Calculated properties

Calculations on gaseous SiFClI2 (name: chlorofluorodiiodosilane) with CCSD(T)//ωB97X-D3(BJ) yield a vertical ionization energy of 9.87 eV and an adiabatic ionization energy of 9.65 eV.
With ωB97M-V//ωB97X-D3(BJ), we obtain for gaseous ZnFBr (name: bromofluorozinc) a vertical ionization energy of 11.23 eV.